Q: What does rVV10 give for ScGe2SbTe5 in P3m1, no. 156 (+4.5% shear strain between [1-100] and [0001])?
A: The electron band mass is 0.43 m_0.

Task: estimate the PBEsol result for ordered SrHf0.5Zr0.5O3 in P4/mmm, no. 123 (at 5 GPa).
Answer: electron band mass 0.47 m_0

Task: estimate the r2SCAN result for BaPbZr2O6 in Pmm2, no. 25.
Answer: electron band mass 0.68 m_0

Q: What does non-SCC DFTB+LJ (tight binding) give for h-BN in P63/mmc, no. 194 (-2.4% uniaxial strain along [1-100], other dimensions held)?
A: The electron band mass is 0.55 m_0.

Task: estimate the PBE result for Y2GeSiO7 in Pm.
Answer: electron band mass 0.52 m_0

Q: What does PBE give for ordered Ge1.5Si1.5N4 in C2, no. 5 (+1% uniaxial strain along [100], other dimensions held)?
A: The electron band mass is 0.34 m_0.

Q: What does PBEsol give for a sheet of BiSbSe3 (+1.2% biaxial strain in its plane)?
A: The electron band mass is 0.11 m_0.

Q: What does PBEsol give for ZrGeSiO6 in P2, no. 3?
A: The electron band mass is 0.80 m_0.

Q: What does PBEsol give for ordered ThNBr0.5Cl0.5 in P21/m, no. 11 (-3% biaxial strain in the (001) plane)?
A: The electron band mass is 0.59 m_0.

Q: What does PBE+D3(BJ) give for MgZn5Se3Te3 in P3m1, no. 156?
A: The electron band mass is 0.11 m_0.

Q: What does r2SCAN give for ordered In0.5Ga0.25Al0.25P in P-4m2, no. 115?
A: The electron band mass is 0.15 m_0.

Task: estimate the PBE result for ordered SnZr0.5Ti0.5O3 in P4mm, no. 99 (remark: doubtful).
Answer: electron band mass 0.50 m_0

Task: estimate the PBEsol result for ordered Ge0.5Si2.5N4 in Pm, no. 6.
Answer: electron band mass 0.47 m_0

Q: What does PBE+D2 give for ordered InGa0.5Al0.5S3 in R3, no. 146?
A: The electron band mass is 0.09 m_0.

Task: estimate the PBE result for YGaO3 in C2/m.
Answer: electron band mass 0.39 m_0

Q: What does PBE give for ordered Sr0.5Ca0.5ZrO3 in P4/mmm, no. 123?
A: The electron band mass is 0.52 m_0.

Q: What does PBE+D3(BJ) give for Hf3S5Se in P3m1, no. 156?
A: The electron band mass is 0.54 m_0.

Q: What does PBEsol give for Hf3SnO8 in Pmm2 (-1% uniaxial strain along [100])?
A: The electron band mass is 0.44 m_0.

Task: estimate the r2SCAN result for 3R-CuAlO2 (-0.8% biaxial strain in the (0001) plane).
Answer: electron band mass 0.72 m_0

Task: estimate the r2SCAN+SOC result for AlSb (+1% biaxial strain in the (111) plane) (remark: doubtful).
Answer: electron band mass 0.18 m_0
Experiment gives unstrained AlSb (F-43m) an electron mass of 0.3 m_e (mean value).

Q: What does PW91 give for cubic PbTiO3 in Pm-3m (remark: doubtful)?
A: The electron band mass is 0.67 m_0.

Task: estimate the r2SCAN result for YBiAl2O6 in R32, no. 155.
Answer: electron band mass 0.38 m_0

Task: estimate the PBEsol result for CsCuCl3 in C2221, no. 20 (+1% biaxial strain in the (001) plane) (remark: doubtful).
Answer: electron band mass 4.12 m_0

Q: What does GLLB-SC give for Ruddlesden-Popper Sr2SnO4 in I4/mmm (-2% biaxial strain in the (001) plane)?
A: The electron band mass is 0.41 m_0.

Task: estimate the PBEsol result for CaIn2Se4 in I-4, no. 82.
Answer: electron band mass 0.19 m_0

Q: What does PBE give for K4AgAuBi2 in C2/m, no. 12 (+1% biaxial strain in the (100) plane, other dimensions held)?
A: The electron band mass is 0.19 m_0.

Task: estimate the PBEsol result for Mg2AlTaO6 in Fm-3m, no. 225.
Answer: electron band mass 0.31 m_0

Task: estimate the BLYP result for Zr2SiGeO8 in Cm.
Answer: electron band mass 1.18 m_0

Task: estimate the rev-vdW-DF2 result for AlBN2 in P-6m2, no. 187.
Answer: electron band mass 0.79 m_0

Task: estimate the PBEsol result for Ga5AlP4As2 in P3m1, no. 156 (+1.6% uniaxial strain along [11-20]) (remark: doubtful: the result may have an error that comes from the set-up or the analysis).
Answer: electron band mass 0.21 m_0

Task: estimate the PBEsol result for corundum-type Lu2S3 (-2% uniaxial strain along [11-20]) (remark: doubtful).
Answer: electron band mass 0.84 m_0

Q: What does mBJ give for Sn2Sb2O7 in P21/c, no. 14 (remark: doubtful)?
A: The electron band mass is 1.78 m_0.